DFT results

Crystal, Symmetry, Functional, net spin moment [Bohr magnetons per atom]
LiMnVO5, Pmn21, r²SCAN, 0.38